First-principles data

zinc-blende InP, defect pair of phosphorus-site nitrogen and a phosphorus monovacancy, in the lowest form on its migration path
functional: HSE
remark: a rival form or path lies close; the same calculation in r2SCAN missed its lab check
relaxation volume (charge -1, Fermi level at the valence band top): -48.0 Å³
relaxation volume (charge -1, Fermi level at the conduction band bottom): -62.1 Å³

hexagonal GaN, defect pair of gallium-site boron and gallium-site zinc, in its lowest form at each charge
functional: HSE
remark: not checked against measurements
relaxation volume (charge -1, Fermi level at the valence band top): -11.6 Å³
relaxation volume (charge -1, Fermi level at the conduction band bottom): -17.7 Å³
slope of the formation energy with tensile biaxial strain in the (001) plane (charge -1, Fermi level at the valence band top): 240 meV/%
slope of the formation energy with tensile strain under uniaxial stress along [100] (charge -1, Fermi level at the valence band top, minimum over orientations): 68 meV/%
slope of the formation energy with tensile strain under uniaxial stress along [100] (charge -1, Fermi level at the valence band top, maximum over orientations): 91 meV/%

rutile GeO₂, defect pair of germanium-site aluminum and an oxygen monovacancy, in its lowest form at each charge
functional: HSE
remark: not checked against measurements
relaxation volume (charge +1, Fermi level at the valence band top): 1.4 Å³
relaxation volume (charge +1, Fermi level at the conduction band bottom): 9.8 Å³
slope of the formation energy with tensile biaxial strain in the (001) plane (charge +1, Fermi level at the valence band top): -18 meV/%
slope of the formation energy with tensile strain under uniaxial stress along [100] (charge +1, Fermi level at the valence band top): -5 meV/%

bixbyite Y₂O₃, antimony interstitial defect, in the lowest form on its migration path
functional: HSE
remark: a rival form or path lies close; not checked against measurements
relaxation volume (charge -1, Fermi level at the valence band top): 29.0 Å³
relaxation volume (charge -1, Fermi level at the conduction band bottom): 24.4 Å³

MoSi₂ (space group No. 139), interstitial hydrogen (Hᵢ) diffusion, at the highest saddle for diffusion within the (001) plane, H next to 2 Si and 1 Mo
functional: r²SCAN
remark: rough, from a coarse k-mesh
relaxation volume: 3.8 Å³

cubic BN, defect pair of boron-site carbon and nitrogen-site sulfur, in its lowest form at each charge
functional: DD-r2SCAN
remark: not checked against measurements
relaxation volume (charge +1, Fermi level at the valence band top): 9.4 Å³
relaxation volume (charge +1, Fermi level at the conduction band bottom): 10.0 Å³
slope of the formation energy with tensile biaxial strain in the (001) plane (charge +1, Fermi level at the valence band top): -379 meV/%
slope of the formation energy with tensile strain under uniaxial stress along [110] (charge +1, Fermi level at the valence band top, minimum over orientations): -234 meV/%
slope of the formation energy with tensile strain under uniaxial stress along [110] (charge +1, Fermi level at the valence band top, maximum over orientations): -148 meV/%

rutile SnO₂, defect pair of tin-site zinc and an oxygen monovacancy, in its lowest form at each charge
functional: HSE
remark: not checked against measurements
relaxation volume (charge +1, Fermi level at the valence band top): 2.2 Å³
relaxation volume (charge +1, Fermi level at the conduction band bottom): 11.0 Å³

hexagonal La2O3 (space group P-3m1), Hf on La's site next to N on O's site, in its lowest form at each charge
functional: HSE
remark: not checked against measurements
relaxation volume (charge 0): -1.9 Å³
slope of the formation energy with tensile biaxial strain in the (001) plane (charge 0): 84 meV/%
slope of the formation energy with tensile strain under uniaxial stress along [100] (charge 0): 14 meV/%

cuprite Cu₂O, defect pair of copper-site magnesium and a copper monovacancy, in its lowest form at each charge
functional: HSE
remark: not checked against measurements
relaxation volume (charge 0): -18.4 Å³
slope of the formation energy with tensile biaxial strain in the (001) plane (charge 0, minimum over orientations): 4 meV/%
slope of the formation energy with tensile biaxial strain in the (001) plane (charge 0, maximum over orientations): 110 meV/%
slope of the formation energy with tensile strain under uniaxial stress along [110] (charge 0, minimum over orientations): 1 meV/%
slope of the formation energy with tensile strain under uniaxial stress along [110] (charge 0, maximum over orientations): 70 meV/%

monoclinic ZrO2 (space group P21/c), Y on Zr's site next to a vacancy of O, in its lowest form at each charge
functional: HSE
remark: not checked against measurements
relaxation volume (charge +1, Fermi level at the valence band top): 4.7 Å³
relaxation volume (charge +1, Fermi level at the conduction band bottom): 4.1 Å³
slope of the formation energy with tensile biaxial strain in the (001) plane (charge +1, Fermi level at the valence band top): -36 meV/%
slope of the formation energy with tensile strain under uniaxial stress along [100] (charge +1, Fermi level at the valence band top): -3 meV/%

wurtzite AlN, defect pair of aluminum-site zinc and aluminum-site zirconium, in its lowest form at each charge
functional: r²SCAN
remark: not checked against measurements
relaxation volume (charge +1, Fermi level at the valence band top): 11.9 Å³
relaxation volume (charge +1, Fermi level at the conduction band bottom): 18.6 Å³
slope of the formation energy with tensile biaxial strain in the (001) plane (charge +1, Fermi level at the valence band top): -249 meV/%
slope of the formation energy with tensile strain under uniaxial stress along [100] (charge +1, Fermi level at the valence band top, minimum over orientations): -90 meV/%
slope of the formation energy with tensile strain under uniaxial stress along [100] (charge +1, Fermi level at the valence band top, maximum over orientations): -88 meV/%

wurtzite ZnO (space group No. 186), defect pair of zinc-site silver and a zinc monovacancy, in its lowest form at each charge
functional: r²SCAN
remark: not checked against measurements
relaxation volume (charge -1, Fermi level at the valence band top): 0.5 Å³
relaxation volume (charge -1, Fermi level at the conduction band bottom): -1.2 Å³
slope of the formation energy with tensile biaxial strain in the (001) plane (charge -1, Fermi level at the valence band top): -9 meV/%
slope of the formation energy with tensile strain under uniaxial stress along [100] (charge -1, Fermi level at the valence band top, minimum over orientations): -30 meV/%
slope of the formation energy with tensile strain under uniaxial stress along [100] (charge -1, Fermi level at the valence band top, maximum over orientations): 11 meV/%

monoclinic HfO2 (space group P21/c), La on Hf's site next to Sn on Hf's site, in its lowest form at each charge
functional: DD-r2SCAN
remark: not checked against measurements
relaxation volume (charge -1, Fermi level at the valence band top): 16.3 Å³
relaxation volume (charge -1, Fermi level at the conduction band bottom): 15.1 Å³
slope of the formation energy with tensile biaxial strain in the (001) plane (charge -1, Fermi level at the valence band top): -248 meV/%
slope of the formation energy with tensile strain under uniaxial stress along [100] (charge -1, Fermi level at the valence band top): -138 meV/%

bromellite (BeO), defect pair of beryllium-site lithium and a hydrogen interstitial defect, in its lowest form at each charge
functional: HSEsol
remark: not checked against measurements
relaxation volume (charge 0): 6.5 Å³
slope of the formation energy with tensile biaxial strain in the (001) plane (charge 0): -181 meV/%
slope of the formation energy with tensile strain under uniaxial stress along [100] (charge 0, minimum over orientations): -73 meV/%
slope of the formation energy with tensile strain under uniaxial stress along [100] (charge 0, maximum over orientations): -65 meV/%

3C-SiC (space group No. 216), defect pair of silicon-site aluminum and carbon on the silicon site, in its lowest form at each charge
functional: HSE
remark: not checked against measurements
relaxation volume (charge +1, Fermi level at the valence band top): -2.8 Å³
relaxation volume (charge +1, Fermi level at the conduction band bottom): -3.2 Å³
slope of the formation energy with tensile biaxial strain in the (001) plane (charge +1, Fermi level at the valence band top, minimum over orientations): 47 meV/%
slope of the formation energy with tensile biaxial strain in the (001) plane (charge +1, Fermi level at the valence band top, maximum over orientations): 66 meV/%
slope of the formation energy with tensile strain under uniaxial stress along [110] (charge +1, Fermi level at the valence band top, minimum over orientations): -8 meV/%
slope of the formation energy with tensile strain under uniaxial stress along [110] (charge +1, Fermi level at the valence band top, maximum over orientations): 58 meV/%

CaF2 (space group Fm-3m), Na on Ca's site next to interstitial F, in its lowest form at each charge
functional: HSE
remark: not checked against measurements
relaxation volume (charge 0): 13.4 Å³
slope of the formation energy with tensile biaxial strain in the (001) plane (charge 0, minimum over orientations): -108 meV/%
slope of the formation energy with tensile biaxial strain in the (001) plane (charge 0, maximum over orientations): -93 meV/%
slope of the formation energy with tensile strain under uniaxial stress along [110] (charge 0, minimum over orientations): -33 meV/%
slope of the formation energy with tensile strain under uniaxial stress along [110] (charge 0, maximum over orientations): -20 meV/%

α-quartz SiO₂ (space group No. 154), defect pair of silicon-site magnesium and a lithium interstitial defect, in its lowest form at each charge
functional: DD-r2SCAN
remark: the spin is unsure; not checked against measurements
relaxation volume (charge +1, Fermi level at the valence band top): 19.5 Å³
relaxation volume (charge +1, Fermi level at the conduction band bottom): 40.1 Å³

HfZrO₄ (space group No. 7), defect pair of zirconium-site lanthanum and hafnium-site titanium, an ordered alloy, in its lowest form at each charge
functional: HSE
remark: not checked against measurements
relaxation volume (charge -1, Fermi level at the valence band top): 10.0 Å³
relaxation volume (charge -1, Fermi level at the conduction band bottom): 8.3 Å³
slope of the formation energy with tensile biaxial strain in the (001) plane (charge -1, Fermi level at the valence band top): -180 meV/%
slope of the formation energy with tensile strain under uniaxial stress along [100] (charge -1, Fermi level at the valence band top): -34 meV/%

zinc-blende GaAs, defect pair of arsenic-site selenium and a hydrogen interstitial defect, in its lowest form at each charge
functional: r²SCAN
relaxation volume (charge 0): 7.6 Å³
slope of the formation energy with tensile biaxial strain in the (001) plane (charge 0): -39 meV/%
slope of the formation energy with tensile strain under uniaxial stress along [110] (charge 0, minimum over orientations): -26 meV/%
slope of the formation energy with tensile strain under uniaxial stress along [110] (charge 0, maximum over orientations): -13 meV/%

cubic BAs (space group No. 216), boron-site titanium, in its lowest form at each charge
functional: HSE
remark: not checked against measurements
relaxation volume (charge 0): 20.9 Å³
slope of the formation energy with tensile biaxial strain in the (001) plane (charge 0, minimum over orientations): -307 meV/%
slope of the formation energy with tensile biaxial strain in the (001) plane (charge 0, maximum over orientations): -251 meV/%
slope of the formation energy with tensile strain under uniaxial stress along [110] (charge 0, minimum over orientations): -151 meV/%
slope of the formation energy with tensile strain under uniaxial stress along [110] (charge 0, maximum over orientations): -123 meV/%

bixbyite In₂O₃, defect pair of indium-site magnesium and indium-site molybdenum, in its lowest form at each charge
functional: r²SCAN
remark: not checked against measurements
relaxation volume (charge +2, Fermi level at the valence band top): -6.0 Å³
relaxation volume (charge +2, Fermi level at the conduction band bottom): 4.8 Å³
slope of the formation energy with tensile biaxial strain in the (001) plane (charge +2, Fermi level at the valence band top, minimum over orientations): 53 meV/%
slope of the formation energy with tensile biaxial strain in the (001) plane (charge +2, Fermi level at the valence band top, maximum over orientations): 76 meV/%
slope of the formation energy with tensile strain under uniaxial stress along [110] (charge +2, Fermi level at the valence band top, minimum over orientations): 17 meV/%
slope of the formation energy with tensile strain under uniaxial stress along [110] (charge +2, Fermi level at the valence band top, maximum over orientations): 28 meV/%

B1 MgO, defect pair of magnesium-site boron and magnesium-site scandium, in its lowest form at each charge
functional: r²SCAN
remark: not checked against measurements
relaxation volume (charge +2, Fermi level at the valence band top): 8.2 Å³
relaxation volume (charge +2, Fermi level at the conduction band bottom): 27.8 Å³
slope of the formation energy with tensile biaxial strain in the (001) plane (charge +2, Fermi level at the valence band top, minimum over orientations): -123 meV/%
slope of the formation energy with tensile biaxial strain in the (001) plane (charge +2, Fermi level at the valence band top, maximum over orientations): -109 meV/%
slope of the formation energy with tensile strain under uniaxial stress along [110] (charge +2, Fermi level at the valence band top, minimum over orientations): -81 meV/%
slope of the formation energy with tensile strain under uniaxial stress along [110] (charge +2, Fermi level at the valence band top, maximum over orientations): -34 meV/%

hafnon (HfSiO₄), defect pair of silicon-site aluminum and hafnium-site titanium, in its lowest form at each charge
functional: r²SCAN
remark: not checked against measurements
relaxation volume (charge -1, Fermi level at the valence band top): -1.2 Å³
relaxation volume (charge -1, Fermi level at the conduction band bottom): -5.2 Å³
slope of the formation energy with tensile biaxial strain in the (001) plane (charge -1, Fermi level at the valence band top): 116 meV/%
slope of the formation energy with tensile strain under uniaxial stress along [100] (charge -1, Fermi level at the valence band top, minimum over orientations): 52 meV/%
slope of the formation energy with tensile strain under uniaxial stress along [100] (charge -1, Fermi level at the valence band top, maximum over orientations): 58 meV/%

rhombohedral LaAlO₃, aluminum-site cobalt, in its lowest form at each charge
functional: r²SCAN
remark: rough, as the host's stress is far from linear; a doubtful electronic state; not checked against measurements
relaxation volume (charge +1, Fermi level at the valence band top): -0.4 Å³
relaxation volume (charge +1, Fermi level at the conduction band bottom): -1.3 Å³